In the lab, unstrained SiC (21R, R3m) shows a band gap of 2.86 eV (exciton energy gap, at 4.2 or 6 K). We ran DSH on 21R-silicon carbide (uniaxial [1-100] strain of +3.6%, laterally clamped) and found that its computed Eg is 2.8 eV.
When NbCoMo4 in Cmm2 (+2.4% biaxial strain in the (001) plane) is calculated with HISS, the computed Eg is 0.0 eV.
We ran LDA (VWN) on CoPdAg2In in #156 and found that its computed Eg is 0.0 eV.
We ran HSE06+D3(BJ) on Bi3InS6 in R3m (+4.5% biaxial strain in the (0001) plane, other dimensions held) and found that its computed Eg is 1.2 eV.
When Ba2CuAu in #160 is calculated with HSE, the computed Eg is 0.0 eV.
When Mg3BN3 (magnesium boron nitride) in #123 ((001) biaxial strain, ε∥ = +3%, ε⊥ = 0) is calculated with revPBE0, the computed Eg is 1.8 eV.
We ran HSE on Ag4Zn2Si2Se5S3 in #1 and found that its computed Eg is 2.3 eV.
When CaMg2Sb2 in #164 is calculated with HSE06@PBE, the computed Eg is 1.3 eV.
When Mg3HfTi2Ir3Al3 in #44 is calculated with GW (G₀W₀@PBE), the computed Eg is 1.5 eV.
We ran r2SCAN+D3(BJ) on CdZn2S2Se in #119 (pressurized to 2 GPa) and found that its computed Eg is 1.9 eV.
When Ti4Zr4Bi3Sb in #38 is calculated with DFT-LDA, the computed Eg is 0.0 eV.
We ran r2SCAN+rVV10 on Ti2ZnNi3Al2 in #115 and found that its computed Eg is 0.0 eV.
When Ta4AlSi in #97 is calculated with rev-vdW-DF2, the computed Eg is 0.0 eV.
When NaBeSb in P63/mmc is calculated with r²SCAN, the computed Eg is 1.2 eV.
When CdZn4Se3Te2 in #160 is calculated with HSE, the computed Eg is 0.9 eV.
When AlCoMoNi in #47 is calculated with PBEsol+SOC, the computed Eg is 0.0 eV.
When HgZrF6 in R-3 is calculated with r²SCAN (remark: doubtful: it relaxed to a cell whose proportions differ from the given one's by over 8%), the computed Eg is 4.4 eV.
When Cs3TlF4 in #160 ((0001) biaxial strain, ε∥ = +2%, ε⊥ = 0) is calculated with MS2, the computed Eg is 4.1 eV.
When NaCu2PSe3S in #8 is calculated with r²SCAN, the computed Eg is 1.4 eV.
We ran HSE on Cd2Si3GeO10 in #2 and found that its computed Eg is 4.8 eV.
We ran DFT-LDA on ScNb3Zr2 in P-62m and found that its computed Eg is 0.0 eV.
We ran DFT-LDA on BaMgO2 in #123 (remark: doubtful: the gap is so narrow that the bands may be crossed or inverted) and found that its computed Eg is 0.0 eV.
We ran rSCAN on Pb3ZnSe2Te2 in #160 and found that its computed Eg is 0.8 eV.
Experiment gives unstrained LiAl (NaTl type, Fd-3m) a band gap of 0 eV (metallic, no gap). We ran r2SCAN+D3(BJ)-ATM on β-lithium aluminide (biaxially strained by +0.75% in the (110) plane) and found that its computed Eg is 0.0 eV.